Crystal  Space group  Method  Result
Na₄TeO₅  P1̄, No. 2  the study of doping limits (r²SCAN+rVV10, against HSE06's band edges)  E_C − E_F at the n-type doping limit -0.47 eV; Fermi-level limit for hole doping, measured upward from the top of the valence band 0.74 eV
ZrSn₂S₄  Pbam, No. 55  the study of doping limits (r²SCAN+rVV10, against HSE06's band edges)  E_C − E_F at the n-type doping limit 0.345 eV; Fermi-level limit for hole doping, measured upward from the top of the valence band 0.10 eV
MgZn2Te3  Cc  the study of doping limits (r²SCAN, against HSE06's band edges)  E_C − E_F at the n-type doping limit 0.37 eV; Fermi-level limit for hole doping, measured upward from the top of the valence band -0.22 eV
zinc blende ZnSe  -  the study of doping limits (r²SCAN, against HSE06's band edges)  E_C − E_F at the n-type doping limit -0.15 eV; Fermi-level limit for hole doping, measured upward from the top of the valence band -0.47 eV; larger of the doping-limit offsets E_C − E_lim(n) and E_lim(p) − E_V -0.15 eV
Ag₂GeSeS₂  Cmc2₁, No. 36  the study of doping limits (r²SCAN+rVV10, against HSE06's band edges)  E_C − E_F at the n-type doping limit 0.26 eV; Fermi-level limit for hole doping, measured upward from the top of the valence band 0.03 eV; larger of the doping-limit offsets E_C − E_lim(n) and E_lim(p) − E_V 0.26 eV
SbB3O6  C2  the study of doping limits (r²SCAN, against HSE06's band edges)  E_C − E_F at the n-type doping limit 1.14 eV; Fermi-level limit for hole doping, measured upward from the top of the valence band 0.66 eV
RbCu₂TaTe₄  Ama2, No. 40  the study of doping limits (r²SCAN, against HSE06's band edges)  E_C − E_F at the n-type doping limit 0.38 eV; Fermi-level limit for hole doping, measured upward from the top of the valence band -0.37 eV; doping limit (lesser of n-type and p-type) -0.37 eV
Bi₄CdSe₇  P3̄m1, No. 164  the study of doping limits (r²SCAN+rVV10, against HSE06's band edges)  E_C − E_F at the n-type doping limit -0.09 eV
Ga₄SnC₄  P6₃mc, No. 186  the study of doping limits (r²SCAN, against HSE06's band edges)  E_C − E_F at the n-type doping limit 1.64 eV; Fermi-level limit for hole doping, measured upward from the top of the valence band -0.13 eV
NaGaTe2  I4/mcm  the study of doping limits (r²SCAN+rVV10, against HSE06's band edges)  E_C − E_F at the n-type doping limit -0.18 eV; Fermi-level limit for hole doping, measured upward from the top of the valence band -0.24 eV
Cu₂Ga₂Te₃Se  C2, No. 5  the study of doping limits (r²SCAN+rVV10, against HSE06's band edges)  E_C − E_F at the n-type doping limit 0.689 eV; Fermi-level limit for hole doping, measured upward from the top of the valence band -0.35 eV
zinc blende ZnS  F4̄3m, No. 216  the study of doping limits (r²SCAN, against HSE06's band edges)  E_C − E_F at the n-type doping limit 0.12 eV; Fermi-level limit for hole doping, measured upward from the top of the valence band -0.36 eV; larger of the doping-limit offsets E_C − E_lim(n) and E_lim(p) − E_V 0.12 eV
MgZn₂S₃  Cmc2₁, No. 36  the study of doping limits (r²SCAN, against HSE06's band edges)  E_C − E_F at the n-type doping limit 0.28 eV; Fermi-level limit for hole doping, measured upward from the top of the valence band -0.02 eV; larger of the doping-limit offsets E_C − E_lim(n) and E_lim(p) − E_V 0.28 eV
In2AlSb3  I-4m2  the study of doping limits (r²SCAN+rVV10, against HSE06's band edges)  E_C − E_F at the n-type doping limit -0.30 eV; Fermi-level limit for hole doping, measured upward from the top of the valence band -0.70 eV
antimony selenide  P2₁/c, No. 14  the study of doping limits (r²SCAN+rVV10, against HSE06's band edges)  E_C − E_F at the n-type doping limit 0.11 eV; Fermi-level limit for hole doping, measured upward from the top of the valence band 0.26 eV
BaTiN₂  P4/nmm, No. 129  the study of doping limits (r²SCAN, against HSE06's band edges)  E_C − E_F at the n-type doping limit -1.03 eV; Fermi-level limit for hole doping, measured upward from the top of the valence band 0.40 eV